At the DD-PBE0 level, substitutional Cl at the O site in amorphous InGaZnO₄ quenched at 270 K/ps (at an O site originally bonded to Ga at 1.90 Å, Ga at 2.04 Å, In at 2.12 Å, In at 2.30 Å) (remark: a learned potential made the glass; not checked against measurements; one site in one model; includes a lasting rearrangement of the glass) shows a (+1/-1) CTL below the CBM of -0.37 eV.